When the anation of aqueous [CoCl3(H2O)3] by Cl⁻ to give [CoCl4(H2O)2]⁻ and H2O is calculated with DLPNO-CCSD(T)/CBS//B3LYP-D4 plus ωB97M-V/SMD solvation with no outer waters (remark: the same calculation in ωB97M-V/SMD missed its lab check; the method's mean absolute error on like measurements is 9.5 log units; a large T1 diagnostic; a closed shell was kept, though an open one is lower; a structure keeps a stray imaginary mode), the log10 of the stability constant at 25 °C is 5.5.

We ran LC-ωPBE-D3(BJ)/SMD//B3LYP-D4 with no outer waters on the binding of the C2H2N3⁻ anion to [Co(H2O)6]²⁺ yielding [Co(C2H2N3)(H2O)5]⁺ + H2O in water (ligand, in any protonation state: 1,2,4-triazole) (remark: the same calculation in ωB97M-V/SMD missed its lab check; the method's mean absolute error on like measurements is 8.8 log units) and found that its log10 of the stability constant at 25 °C is 10.7.

We ran r2SCAN-D4/SMD//B3LYP-D4 with 12 explicit outer waters on the complex formation equilibrium [Ru(H2O)6]³⁺ + C2H8N2 ⇄ [Ru(C2H8N2)(H2O)4]³⁺ + 2 H2O in aqueous medium (ligand, in any protonation state: ethylenediamine) (remark: the same calculation in ωB97M-V/SMD missed its lab check; the method's mean absolute error on like measurements is 1.9 log units; a structure keeps a stray imaginary mode) and found that its log10 of the stability constant at 25 °C is 21.4.

When the aqueous equilibrium [Ga(H2O)6]³⁺ + C2H3N3 ⇌ [Ga(C2H3N3)(H2O)5]³⁺ + H2O (ligand, in any protonation state: 1,2,4-triazole) is calculated with DLPNO-CCSD(T)/CBS//B3LYP-D4 plus ωB97M-V/SMD solvation with no outer waters (remark: the same calculation in ωB97M-V/SMD missed its lab check; the method's mean absolute error on like measurements is 9.5 log units), the log10 of the stability constant at 25 °C is 2.8.

When the aqueous equilibrium [VOF3(H2O)]⁻ + F⁻ ⇌ [VOF4]²⁻ + H2O is calculated with ωB97M-V/C-PCM//B3LYP-D4 with no outer waters (remark: the same calculation in ωB97M-V/SMD missed its lab check), the log10 of the stability constant at 25 °C is 10.8.

We ran ωB97M-V/SMD//B3LYP-D4 with 12 explicit outer waters on the aqueous equilibrium [Bi(H2O)8]³⁺ + C2H6O7P2²⁻ ⇌ [Bi(C2H6O7P2)(H2O)6]⁺ + 2 H2O (ligand, in any protonation state: 1-hydroxyethane-1,1-diphosphonate) (remark: this method missed its lab check; the method's mean absolute error on like measurements is 1.8 log units) and found that its log10 of the stability constant at 25 °C is 9.9 and its standard reaction free energy ΔG° at 25 °C is -56.7 kJ/mol.

When [Ru(NH3)5(H2O)]³⁺ + NH3 ⇌ [Ru(NH3)6]³⁺ + H2O in water is calculated with PBE0-D3(BJ)/SMD//B3LYP-D4 with 12 explicit outer waters (remark: the same calculation in ωB97M-V/SMD missed its lab check; the method's mean absolute error on like measurements is 2.2 log units), the log10 of the stability constant at 25 °C is 6.3.

When the aqueous equilibrium [MnF4(H2O)2]⁻ + F⁻ ⇌ [MnF5]²⁻ + 2 H2O is calculated with ωB97M-V/C-PCM//B3LYP-D4 with no outer waters (remark: the same calculation in ωB97M-V/SMD missed its lab check), the log10 of the stability constant at 25 °C is 7.9.